Computed values

Cd₃MgTe₂Se₂ (Cmm2, no. 35)
functional: DFT-PBEsol
electron effective mass: 0.09 m₀

gallium(II) sulfide (C2/m, no. 12), nanosheet, 1 layer
functional: r2SCAN+D3(BJ)
electron effective mass: 0.33 m₀

CuAuK₄AsP (Cm, no. 8)
functional: DFT-PBEsol
electron effective mass: 0.34 m₀

RhLiKF₆ (P312, no. 149)
functional: DFT-r2SCAN
remark: doubtful
electron effective mass: 7.08 m₀

Hg₂Cd₂MgSe₅ (I4̄m2, no. 119)
functional: DFT-r2SCAN
electron effective mass: 0.07 m₀

InSb₃S₆ (P2₁/m, no. 11), nanosheet, 1 layer
functional: r2SCAN+D3(BJ)
electron effective mass: 0.40 m₀

ordered Mg₀.₇₅Hg₀.₂₅Se (Cm, no. 8)
functional: DFT-PBEsol
electron effective mass: 0.10 m₀

WSTe (Imm2, no. 44), nanosheet, 1 layer
functional: HSE06+D3(BJ)
electron effective mass: 0.36 m₀

MoSeTe (Pnnm, no. 58)
functional: DFT (LDA)
electron effective mass: 0.50 m₀

Ti₂CdCaBa₂Se₈ (Pm, no. 6)
functional: v2-sregTM
electron effective mass: 1.79 m₀

ordered Hg₀.₅Zn₀.₅S (Pmn2₁, no. 31)
functional: DFT-HSE06
electron effective mass: 0.14 m₀

KNaTeBr6 (P312)
functional: r2SCAN+rVV10
electron effective mass: 1.20 m₀

C₁₆N₈H₄₈Br₃Cl (P1, no. 1)
functional: HLE16
electron effective mass: 1.35 m₀

Sn₃HfS₄Se₄ (Cm, no. 8)
functional: rVV10
remark: doubtful: the gap is so narrow that the bands may be inverted
electron effective mass: 0.42 m₀

K₆O₂Se (P3̄1m, no. 162)
functional: vdW-DF2
electron effective mass: 0.32 m₀

palladium selenite (C2/m, no. 12), nanosheet, 2 layers
functional: HISS
electron effective mass: 0.92 m₀